DFT results

We ran DFT-r2SCAN on the Cu₂LaSi₂ (101) surface (I4/mmm, No. 139) (half a layer of La termination above Cu) and found that its direction-averaged surface stress (tensile positive) is 1.4 N/m. We ran DFT-r2SCAN on the MoV₄Sb₄ (110) surface (I4/m, No. 87) (Sb termination above V) and found that its direction-averaged surface stress (tensile positive) is 0.3 N/m. When the hexagonal lithium phosphide (101̄0) surface (P6₃/mmc, No. 194) (half a layer of Li termination above Li₂P) is calculated with DFT-r2SCAN, the direction-averaged surface stress (tensile positive) is 0.7 N/m. We ran DFT-r2SCAN on the Ag₃F₈ (101̄) surface (P2₁/c, No. 14) (AgF₃ termination above half a layer of F and Ag) and found that its direction-averaged surface stress (tensile positive) is -0.1 N/m.